formula & symmetry & system & functional & result \\
\hline
Ag6In2SnSb (silver indium tin antimonide) & P-6m2, no. 187 & - & SevenNet-0 (machine-learned potential) & arithmetic mean of the Voigt and Reuss shear moduli 4.77 GPa; Hill-averaged Young's modulus 13.97 GPa; C11 78.96 GPa; C12 77.00 GPa; C13 43.72 GPa; C33 96.11 GPa \\
Al2Ga4N5P & Cm, no. 8 & under 6 GPa pressure & mTASK & lowest photon energy hν with α ≥ 10 μm⁻¹ 4.414 eV; reflectivity at 589 nm 15.99 %; real refractive index (589 nm) 2.333; 589 nm extinction coefficient 0.003; real refractive index (193 nm) 2.832; 193 nm extinction coefficient 0.928 \\